The reaction NH3(g) → NH2* + H* (dissociative adsorption; NH2 goes to the Ga atom and H to the N atom) at two bonded surface atoms (bare Ga and bare N) on bare GaN(10-10) (slab model with a 1.32 nm² lateral cell) was studied in RPBE//r2SCAN+rVV10 (remark: r2SCAN+rVV10 missed its lab check on barriers; a state may be no true minimum), where its reverse barrier equals 1.13 eV.
Within HSE06-D3(BJ)//r2SCAN+rVV10, the reaction Si2H6(g) → SiH3* + SiH3* (dissociative adsorption; SiH3 goes to the C atom and SiH3 to the Si atom) at an atom of a step's edge and a top atom bonded to it (bare Si and bare C) on otherwise H-covered 4H-SiC(000-1) with bilayer steps (2.62 nm² cell) (remark: r2SCAN+rVV10 missed its lab check on barriers; other bonds change too; the product isn't quite the equation's) is found to have a reverse barrier of 1.02 eV.
a near-interface Si dangling bond backed by three Si, HfO$_2$ on Si(001) (0.7 Å into the Si from interface 2, the lower (001) face of Si against HfO2, total charge +1, reaction: Si-H → bare Si + H in a nearby bond) was studied in HISS (remark: one path at one site in one model; the atom ends bonded to another, not bare; the products have a lower arrangement; a carrier stays in the bands, so the reacting atoms have another charge; the same calculation in HSE06 missed its lab check), where its reverse barrier equals 0.66 eV and its reaction energy (final less initial state) equals 1.48 eV.
The etch step *RuO3 + *Cl → RuO3Cl(g) (the Ru is an adatom, and takes Cl from the terrace) on Ru(0001) with 1.0×10¹⁴ cm⁻² Cl adsorbed on the terrace (periodic surface cell, 1.01 nm² in area) was studied in RPBE//r2SCAN+rVV10 (remark: not checked against measurements; a higher saddle may lie on the way; a lower path may exist; a structure isn't fully relaxed; its electronic state is in doubt), where its reverse barrier (from the adsorbed products) equals 0.53 eV.
Within r2SCAN+rVV10, the reaction GaCH3(g) + H* → GaH(CH3)* (insertion in a surface bond) at a surface Al atom on H-terminated AlN(0001) (0.75 ML H coverage, 1.00 nm² surface cell) (remark: not checked against measurements; other bonds change too; the saddle may be that of another motion) is found to have a reverse barrier of 1.37 eV.
Within rev-vdW-DF2//r2SCAN+rVV10, the reaction O-H* + Mo(NtBu)2(NMe2)2 → O-Mo(NtBu)2(NMe2)* + HNMe2 (first ligand exchange) on hydroxylated α-Al$_2$O$_3$ substrate, (0001) face, bridging OH site density 15.3 nm⁻² (slab model with a 1.37 nm² lateral cell) (remark: r2SCAN+rVV10 missed its lab check on barriers; other bonds change too) is found to have a reverse barrier (from the adsorbed products) of 0.40 eV.
Within r2SCAN+rVV10, the etch step Br2(g) → Br (on 1 Mg) + Br (on 1 O) (Br2 breaking its Br-Br bond) on MgO(100) (clean surface) (simulation box with 1.41 nm² in-plane area) (remark: not checked against measurements; the product is barely a minimum) is found to have a reverse barrier of 0.02 eV.
The etch step *AlBr2 + *Br → AlBr3(g) (the Al is an adatom, and takes Br from the terrace) on RuAl(110) with a terrace Br coverage of 4.0 nm⁻² (periodic surface cell, 1.00 nm² in area) was studied in r2SCAN+rVV10 (remark: not checked against measurements; its electronic state is in doubt; r2SCAN+rVV10's magnetism here may be an artefact), where its reverse barrier (from the adsorbed products) equals 0.05 eV.
Within HSE06-D3(BJ)//r2SCAN+rVV10 with a ωB97M-V cluster correction, the etch step (*Si)Si(OH)3 + H2O(g) → *SiH + Si(OH)4(g) (H2O breaking the last Si-Si back bond; once the site has reacted with 2 H2O) on Si(111), with one H on each top Si atom (1.15 nm² cell) (remark: r2SCAN+rVV10 missed its lab check on barriers; may include the relief of strain in an etched pit) is found to have a reverse barrier (from the adsorbed products) of 2.86 eV.
The etch step (*N)SiF3 + PF5(g) → *N(PF4) + SiF4(g) (PF5 breaking the last Si-N back bond; once the site has reacted with 2 HF; the site also has a dative bond) on beta-Si$_3$N$_4$ (0001) surface bearing 6.0 NH$_2$ and 6.0 NH per nm² (periodic surface cell, 1.50 nm² in area) was studied in r2SCAN+rVV10 (remark: this method missed its lab check on barriers; a higher saddle may lie on the way; other bonds change too; the by-product is still bonded; the reference surface relaxed to a lower form), where its reverse barrier (from the adsorbed products) equals 1.29 eV.
Within rev-vdW-DF2//r2SCAN+rVV10, the etch step (*Ge)(*GeH)2GeH + H2O(g) → (*GeH)2GeH(OH) + *GeH (H2O breaking the Ge-Ge back bond) on H/Ge(110) at a coverage of one H on every top-layer Ge atom (simulation box with 1.36 nm² in-plane area) (remark: r2SCAN+rVV10 missed its lab check on barriers; a higher saddle may lie on the way; the saddle covers only a later part of the step; the saddle covers only part of the step) is found to have a reverse barrier of 0.54 eV.
Within r2SCAN+rVV10, a •N≡Ga3 center near the Si$_3$N$_4$ interface with polar Al$_{0.25}$Ga$_{0.75}$N surfaces (0.9 Å into the Al0.25Ga0.75N from interface 2, the N face, (000-1), of Al0.25Ga0.75N against Si3N4, total charge 0, reaction: N• + H2 → N-H + H) (remark: one path at one site in one model; the released atom ends up bonded, not free; not checked against measurements) is found to have a reverse barrier of 1.06 eV.
Within HISS, V_O near the a-SiO$_2$/a-InGaZnO$_4$ interface (6.3 Å into the amorphous InGaZnO4 from interface 2, total charge +2, reaction: H in the O vacancy + H on a nearby anion → the vacancy + H2) (remark: one path at one site in one model; the end is hardly a minimum; not checked against measurements) is found to have a reverse barrier of 0.06 eV.
The reaction SiH4(g) → SiH3* + H* (dissociative adsorption) at the two atoms of one dimer (bare As and bare As) on clean GaAs(001)-c(4×4)β surface (dimer in the middle position of its block, in-plane cell area 1.28 nm²) was studied in HSE06-D3(BJ)//r2SCAN+rVV10 (remark: r2SCAN+rVV10 missed its lab check on barriers; other bonds change too), where its reverse barrier equals 0.76 eV.
The etch step Cl2(g) → 2 Cl (each on 1 Ir) (Cl2 breaking its Cl-Cl bond) on unpassivated IrO$_2$(110) surface (periodic surface cell, 1.20 nm² in area) was studied in RPBE//r2SCAN+rVV10 (remark: not checked against measurements; its electronic state is in doubt; the saddle may be that of another motion), where its reverse barrier equals 2.27 eV.
Within r²SCAN, near-interface regular oxygen atom, a-Al$_2$O$_3$ on a-In$_3$GaZn$_2$O$_8$ (6.8 Å into the amorphous In3GaZn2O8 from interface 1, total charge +1, reaction: O-H → H on another O, sought towards the channel's middle) (remark: one path at one site in one model; the products have a lower arrangement; not checked against measurements) is found to have a reverse barrier of 0.14 eV.